First-principles data

With r2SCAN meta-GGA, we obtain for a Si dopant on a Zr site in monoclinic ZrO2 (charge state -1, C1 symmetry) an average Si–O bond length over 3 bonds to the defect Si of 1.673 angstrom and a net integrated spin magnetization of 1 μ_B.

Calculations on a Si dopant on an Al site next to a Si dopant on an Al site in θ-Al2O3 (charge state -2, Cs symmetry) with r2SCAN meta-GGA yield a mean Si–O distance over 3 neighbors of the defect Si with the shorter nearest-O distance of 1.662 angstrom, an average Si–O bond length (3 bonds) for the defect Si atom farther from its nearest O of 1.754 angstrom and a net integrated spin magnetization of 0 μ_B.

With RPBE at r²SCAN's lattice, we obtain for a Si dopant on an Y site next to a N dopant on an O site in C-type Y2O3 (charge state +4, C1 symmetry) an average Si–O bond length over 3 bonds to the defect Si of 1.649 angstrom and an average N–O bond length over 2 bonds to the defect N of 1.482 angstrom.